Task: estimate the rMS-RPBEl result for La2AuZnAg2 [Cm] (remark: doubtful: it includes the strain energy of another functional's geometry).
Answer: mixing energy relative to La<sub>2</sub>AuAg<sub>3</sub> and La<sub>2</sub>AuZn<sub>3</sub> in the Pmm2 structure -12.61 meV atom⁻¹

Q: What does MACE-MPA-0 (machine-learned potential) give for La<sub>4</sub>Au<sub>2</sub>Zn<sub>3</sub>Ag<sub>3</sub> [Fmm2, no. 42] (remark: doubtful: the cell and its end members may not have kept one structure)?
A: The mixing energy relative to La<sub>2</sub>AuAg<sub>3</sub> and La<sub>2</sub>AuZn<sub>3</sub> in the Pmm2 structure is -17.10 meV atom⁻¹.